First-principles data

clean ruthenium (0001) surface, reaction HfCp(NMe2)3 → Hf(C5H5)(NMe2)2* + NMe2* (HfCp(NMe2)3 = (cyclopentadienyl)tris(dimethylamido)hafnium) at a full inhibitor layer of aniline (bound by aniline → C6H6N* + ½ H2; 1.9 per nm²), supercell area of 1.57 nm²; r²SCAN+rVV10 (remark: an unconfirmed saddle); reacting Hf-N distance at the transition state: 3.27 Å; reacting N-Ru distance at the transition state: 2.83 Å
amorphous Ga-Zn oxide (Ga:Zn = 1:5), O vacancy (charge +1; the missing O was bonded to 4 Zn; nearest metals Zn at 1.8 Å, Zn at 2.3 Å, Zn at 2.5 Å, Zn at 2.7 Å and Zn at 3.1 Å); LAK on r²SCAN geometries (remark: not checked against measurements; a learned potential made the glass; it may ionize in a larger cell; this form is never the stable one in HSE06); square root of the second central moment of the full EPR spectrum due to In, Ga and H hyperfine interactions: 4.1 mT; rms width of the whole ESR spectrum from In, Ga and H hyperfine coupling with the dominant nucleus omitted: 2.3 mT; participation ratio P of the spin distribution (~150-atom cell, whole cell = 1): 0.053
bare TiN(100), reaction SiMe3(NMe2) → C5H14NSi* + H* (by C-H scission, with the H going to the surface's N; SiMe3(NMe2) = (dimethylamino)trimethylsilane), 1.16 nm² cell, gas at 10 Pa; transition-state theory on optB88-vdW//r²SCAN+rVV10 (remark: r2SCAN+rVV10 missed its lab check on sticking probabilities; with estimated vibrations); log10 of the surface reaction rate constant relative to the adsorbed state, k in s⁻¹, T = 250 °C: 2.4
am-InGaZnO₄, interstitial H (charge 0; as H on metal; nearest metals Zn at 1.6 Å, In at 2.0 Å, Zn at 2.5 Å, Zn at 2.7 Å and Ga at 3.0 Å); HSE06 on r²SCAN geometries (remark: not checked against measurements; a learned potential made the glass; the structure isn't a minimum in HSE06; this form is never the stable one in HSE06); square root of the second central moment of the full EPR spectrum due to In, Ga and H hyperfine interactions: 32.9 mT; rms width of the whole ESR spectrum from In, Ga and H hyperfine coupling with the dominant nucleus omitted: 13.0 mT; participation ratio P of the spin distribution (~170-atom cell, whole cell = 1): 0.056
beta-Si3N4 (P63/m), Si on N's site next to interstitial O, charge 0, spin 1/2, on the N site with 3 Si at a mean 1.74 Å, about C1 symmetry, nucleus: Si with 1 N at 2.07 Å and 1 Si at 2.27 Å, part of the defect and with the most spin; r²SCAN on HSE06 geometries (remark: this charge is never the stable one); Voronoi atomic spin population ρ: 0.628 electrons
cyclo[CH(CH₃)CH₂CH₂CH₂CH₂]* on Rh(211); rev-vdW-DF2; max. C-C bond length (adsorbate): 1.55 Å
the gas-phase dissociative ionization e⁻ + CoCl2(SMe2) → CoCl2⁺ + Me2S + 2 e⁻; PBE0-D3(BJ)//ωB97X-D3(BJ) (remark: not checked against measurements); thermodynamic energy threshold E_thr at 0 K: 11.45 eV
gas-phase dissociative ionization e⁻ + Zn(NEtMe) → Zn + NEtMe⁺ (rearranged) + 2 e⁻; CCSD(T)//ωB97X-D3(BJ) (remark: not checked against measurements); thermodynamic energy threshold E_thr at 0 K: 5.80 eV
gaseous ZrF3(OH), name: trifluoro(hydroxo)zirconium; binary-encounter-Bethe (BEB) theory on Hartree-Fock orbitals with an ωB97M-V threshold (remark: not checked against measurements; Hartree-Fock's electronic state may differ from DFT's); total electron-impact ionization cross section Q_ion(15 eV): 0.210 Å²; total electron-impact ionization cross section Q_ion(20 eV): 1.12 Å²; total electron-impact ionization cross section Q_ion(30 eV): 3.54 Å²; total electron-impact ionization cross section Q_ion(50 eV): 6.12 Å²; total electron-impact ionization cross section Q_ion(70 eV): 7.31 Å²; total electron-impact ionization cross section Q_ion(100 eV): 7.89 Å²
hydrogenated amorphous silicon carbonitride (SiCN:H) with 39% H (modelled as Si36N22C28H54), reaction Si-CH3 + HF → Si-F + CH4 of one molecule with one Si-CH3 bond, at one 1.85 Å bond picked for a low product, with the attacked Si bonded to 2 N and 2 C, and the leaving C to 3 H and 1 Si at angles of 108°, 110° and 114° to the bond; PBE0-D3(BJ) on r²SCAN+rVV10 geometries (remark: not checked against measurements; the glass is a bond-switching model); energy of the molecular precursor state relative to the gas-phase molecule plus the empty glass: -0.04 eV
alpha-quartz silicon dioxide, C_O defect, net spin moment: 1 μB for charge +1, 2 μB for charge 0, metastable defect configuration for charge 0; HISS (remark: one charge is never the lowest (negative U); one vibration describes it poorly; from an extrapolated curve; such barriers missed their lab check, and real ones can be far lower); classical e⁻ capture barrier (CCD curve crossing, q_initial = +1): 0.00 eV; Marcus electron-capture barrier, q = +1: 0.01 eV; Eb (Marcus), hole capture, q = 0: 0.61 eV
H interstitial in amorphous In-Ga-O (In:Ga = 1:2), simulation cell of 180 atoms, sample ID 5; r²SCAN + transition-state theory (remark: a learned potential made the glass; the activation energy is too high, to judge by measurements); log D (base 10, D in cm²/s) at 100 °C with EF pinned at the CBM and trapping in the -1 charge state: -17.5; log D (base 10, D in cm²/s) at 200 °C with EF pinned at the CBM and trapping in the -1 charge state: -13.9; log D (base 10, D in cm²/s) at 300 °C with EF pinned at the CBM and trapping in the -1 charge state: -11.6; log D (base 10, D in cm²/s) at 400 °C with EF pinned at the CBM and trapping in the -1 charge state: -10.1
aqueous Si-N acid hydrolysis of Si(NH₂)₂F-NHSiH₃ (SiN cluster model) with H₃O⁺, 3 added explicit waters, c(etchant) = 1 mol/L, along the associative path; DLPNO-CCSD(T)/CBS//B3LYP-D4 plus ωB97M-V/SMD solvation (remark: this method missed its lab check; the change with temperature is unreliable; probably overstates the barrier, as another protonated group would leave first; ωB97M-V's Si-N barriers are far below those from measured etch rates); decadic logarithm of the Eyring–Polanyi rate per bond in s⁻¹ at 80 °C with etchant at 1 mol dm⁻³: 6.1; decadic logarithm of the Eyring–Polanyi rate per bond in s⁻¹ at 160 °C with etchant at 1 mol dm⁻³: 7.0
BHOC(CF₃)(CHC(CF₃)(O))* → hfac* + BH* on Ir(111), hfac: hexafluoroacetylacetonate; optB88-vdW//rev-vdW-DF2 (remark: the same calculation in rev-vdW-DF2 missed its lab check); transition-state energy relative to the adsorbed reactant: 0.99 eV
gaseous Ti(C5Me5)(NH2)3; PBE0-D3(BJ); d_min(Ti-C), central atom to ligand: 2.371 Å; longest Ti-C bond length, centre to ligand: 2.387 Å; d_Ti-N (central atom-ligand bond): 1.909 Å; IAO net atomic charge on the central titanium atom: 1.34 e; q(Ti) of the central atom from Bader analysis: 2.08 e
shorted SrRuO₃(001)/BaTiO₃(001)/SrRuO₃(001) MFM stack (tetragonal P4mm ferroelectric, RuO₂ electrode termination), 17 cation planes thick, ending in BaO, cubic perovskite SrRuO3 strained to fit the film, abrupt single-domain model, with Pb in place of all the outermost cations at its top interface; r²SCAN+rVV10 (remark: not checked against measurements); net energy change on reversing the polarization from down to up: 0.04 J/m^2; top-contact voltage for zero energy difference between opposite polarizations, to linear order: -0.09 V
Ta(CH3NCH2) adsorbed on Al-terminated Al3Ta(110); rev-vdW-DF2; nearest-neighbour distance from adsorbate Ta to surface Ta: 2.54 Å; shortest Ta-Al distance (adsorbate Ta, surface Al): 2.65 Å; shortest C-Al distance (adsorbate C, surface Al): 2.25 Å; shortest N-Al distance (adsorbate N, surface Al): 1.98 Å; intramolecular Ta–C bond length of the adsorbed species: 2.31 Å; largest C-H bond length inside the adsorbate: 1.11 Å
the reaction SiH3OH* → SiH2OH* + H* on Mo(111); optB88-vdW//rev-vdW-DF2 (remark: not checked against measurements); reaction energy at infinite separation of the adsorbed species: -1.36 eV
gallium zinc oxide (amorphous, 1 Ga per 2 Zn), Zn atom (bonded to 4 O; 2.56 Å from the defect) at interstitial H (charge +1; as a hydroxyl; nearest metals Ga at 2.4 Å, Zn at 2.5 Å, Zn at 2.5 Å, Zn at 2.6 Å and Zn at 2.8 Å); r2SCAN (remark: such values missed their lab check; a learned potential made the glass; includes a lasting rearrangement of the glass); ⁶⁷Zn NQCC (C_Q): 19.5 MHz; η (EFG): 0.72
polar Pca2₁ phase of ZrO₂ with 3.12 cat.% Sr and compensating vacancies on 1.56% of O sites, (001) film, +1% biaxial strain, Zr₃₁SrO₆₃ SQS cell, homogeneous polarization switching via Pbcm with O crossing the cation planes; r²SCAN+rVV10; average anion displacement relative to the cations: 0.708 Å; average effective charge carried by an anion during switching: -2.04 e
4H-silicon carbide, Se_C defect, C_h site, net magnetic moment 0 μB when the charge is +2 and 1 μB when it is +1; DD-r²SCAN (remark: from an extrapolated curve; such values missed their lab check); E_rel (q = +1, from the q = +2 geometry): 0.46 eV; Huang–Rhys factor for lattice relaxation after the charge-state change +2 → +1, evaluated in charge state +1: 9.3
bixbyite In2O3 (Ia-3), Ge on In's site next to N on O's site, charge +3, spin 1/2, on the In site with 6 O at a mean 2.19 Å, about C1 symmetry, nucleus: O with 1 N at 1.35 Å and 2 In at 2.30 to 2.33 Å, 1.35 Å from the atom with the most spin; HSE06; ¹⁷O hyperfine coupling (Axx + Ayy + Azz)/3: -23.3 MHz; anisotropic ¹⁷O hyperfine coupling constant b (A∥ = a + 2b): -39.9 MHz; ¹⁷O quadrupolar coupling constant CQ: -11.5 MHz; quadrupole asymmetry parameter: 0.88; Voronoi atomic spin population ρ: 0.221 electrons; local s-channel spin population (PAW-sphere projection): 0.004 electrons
gas-phase abstraction MoH2Cp2 + H → MoHCp2 + H2; r²SCAN-D4 on a saddle from the learned potential OrbMol-v2 (remark: not checked against measurements; DFT didn't confirm this saddle); doublet transition-state energy without ZPE, relative to the free reactants: -33.8 kJ mol⁻¹
Si-H bond cleavage in SiH₂(SiH₃)-H (Si cluster model) by aqueous HF, 3 extra explicit H2O, [etchant] = 1 M, direct route, no adduct; PBE0-D3(BJ)/SMD//B3LYP-D4 (remark: this method missed its lab check; the change with temperature is unreliable); decadic logarithm of the Eyring–Polanyi rate per bond in s⁻¹ at 80 °C with etchant at 1 mol dm⁻³: -1.1
amorphous mixed oxide of indium, gallium and zinc in the atomic proportions 1:1:4, Zn atom (bonded to 4 O at 1.91 to 2.02 Å), defect-free, melt-quenched sample 1; LAK on r²SCAN geometries (remark: such values missed their lab check; a learned potential made the glass); ⁶⁷Zn NQCC (C_Q): 14.9 MHz
amorphous In-Ga-Zn oxide (In:Ga:Zn = 2:3:1), Ga atom (bonded to 4 O at 1.83 to 1.85 Å), defect-free, quenched sample 2; r2SCAN (remark: such values missed their lab check; a learned potential made the glass); ⁷¹Ga quadrupolar coupling constant C_Q: -7.4 MHz; η (EFG): 0.73
CH3CH2CH2 adsorbed on Al-terminated RuAl(100); rev-vdW-DF2; shortest C-Al distance (adsorbate C, surface Al): 2.02 Å; length of the C–C bond in the adsorbed state: 1.53 Å
ZnO (P63mc), interstitial Na at the inversion domain boundary of the type IDB* on (10-10), charge +1; r2SCAN (remark: not checked against measurements); defect–fault interaction energy at the energetically preferred fault site, negative if attractive: -0.770 eV
clean Cu(111) vs. amorphous HfO₂ with 6.7 OH/nm², initial uptake of (cyclopentadienyl)tris(dimethylamido)hafnium after the inhibitor 1,3-dimethylimidazol-2-ylidene (100 Pa; a full layer wherever it stays), partial pressure of the precursor: 10 Pa; transition-state theory on r²SCAN+rVV10 (no better than guessing on published processes) (remark: this method missed its lab check on sticking probabilities; first steps on ideal surfaces, not a film's selectivity; one patch of a glass that a learned potential made; this approach missed its lab check on selectivity; uptake on Cu(111) is rough); log10 of the uptake rate ratio of Cu(111) to HfO₂ at 150 °C: -17.0; log10 of the uptake rate ratio of Cu(111) to HfO₂ at 250 °C: -15.4; log10 of the uptake rate ratio of Cu(111) to HfO₂ at 350 °C: -13.9
gas-phase dissociative electron attachment e⁻ + AlH(OMe) → AlH + OCH3⁻; PBE0-D3(BJ)//ωB97X-D3(BJ) (remark: not checked against measurements); thermodynamic energy threshold E_thr at 0 K: 2.00 eV
indium(III) phosphide (F4̄3m), substitutional In on the P site at the P core of the undissociated 60° dislocation, Burgers vector 1/2⟨110⟩, line along ⟨110⟩, glide plane (111), core structure: glide set, with a 5/7 ring and a single period, one defect per 16.7 Å of line; r2SCAN (remark: not checked against measurements; includes the potential of a charged line, which depends on the cell); +2/+1 charge-state transition energy at the dislocation core, referenced to the bulk valence band edge: 0.67 eV
polar orthorhombic (Pca21) HfO2 with Sr on 9.38% of the cation sites and compensating vacancies on 4.69% of the O sites, stress-free, one quasi-random Hf29Sr3O61 cell; r²SCAN+rVV10 (remark: the polar phase is strongly distorted); V/N_cation: 34.09 Å³; mean polar shift of the anions from ideal fluorite positions: 0.201 Å